Ti₂Ag₃ (C2/m)
functional: SevenNet-l3i5 (machine-learned potential)
Voigt–Reuss–Hill shear modulus: 30.96 GPa
VRH Young's modulus: 85.20 GPa
isotropic Poisson ratio (VRH): 0.376
polycrystalline longitudinal elastic wave velocity vl: 4.391 km s⁻¹
transverse sound velocity vt of the polycrystalline aggregate: 1.957 km s⁻¹
elastic Debye temperature θD: 254.5 K

TiNbMoCu₅ (P4/mmm)
functional: PET-OMat-S (machine-learned potential)
enthalpy of formation: 0.07 eV atom⁻¹

ScSnN (P6̄m2)
functional: HSE06
electronic density of states near the Fermi level (within about 0.2 eV): 0.200 states/eV per atom

Sr₃OS₂ (P3̄m1)
functional: DD-r2SCANH
calculated energy band gap: 4.18 eV

MoPtNi₂ (I4/mmm)
functional: HSE06
electronic density of states near the Fermi level (within about 0.2 eV): 0.513 states/eV per atom
average Fermi velocity: 5.232 10⁵ m/s

LaAu2ZnGa (I-4m2), on the lattice of SrAu2ZnGa
functional: r²SCAN
ρλ figure of merit for c-axis transport: 19.85 10⁻¹⁶ Ω m²

CuIn4AlTe8 (P-42m)
functional: PET-OMat-S (machine-learned potential)
remark: without LO-TO splitting
ω_max(Γ): 302 cm⁻¹

SrCaNCl (R-3m)
functional: PBEsol
bulk modulus: 58 GPa

8H-ZnS (P63mc), +1.6% biaxial strain in the (11-20) plane
functional: r2SCAN+D4
calculated energy band gap: 2.53 eV
lab value: unstrained ZnS (8H, P63mc): band gap 3.83 eV

TaCu₂In (Fm3̄m), on the lattice of TaOs2In
functional: PBEsol
calculated energy band gap: 0.00 eV

La₂CCl₂ (P3̄m1)
functional: HSE06+D3(BJ)
me*: 0.50 mₑ

YLuV2O8 (I-4m2)
functional: CHGNet 0.3.0 (machine-learned potential)
lowest zone-center optical phonon frequency (negative if imaginary): 90.73 cm⁻¹

Ba4CaTe5 (I4/mmm), +1.6% biaxial strain in the (110) plane
functional: PBE0
calculated energy band gap: 2.95 eV

AuSi (Immm)
functional: MACE-MPA-0 (machine-learned potential)
atomic volume: 18.9 Å³/atom

In₂LuAlSe₂S₄ (P1)
functional: r²SCAN
enthalpy of formation: -1.17 eV atom⁻¹

BiSb₃STe₅ (Pm), -1.2% uniaxial strain along [001]
functional: SevenNet-0+D3(BJ) (machine-learned potential)
remark: without LO-TO splitting
ω_max(Γ): 172 cm⁻¹